Computed values

| compound | case | theory | remark | isotropic part of the ²⁹Si hyperfine tensor [MHz] | anisotropic ²⁹Si hyperfine constant b (A∥ = a + 2b) [MHz] |
|---|---|---|---|---|---|
| Si | rhenium in an interstitial position (Re_{i}), charge 0, spin 1/2, about D2 symmetry, nucleus: Si with 4 Si at 2.36 Å, 6.08 Å from the atom with the most spin, mean of 8 alike | DD-PBE0 on HSE06 geometries | sensitive to the k-mesh; the isotropic part lacks core polarization | -7.80 | -0.48 |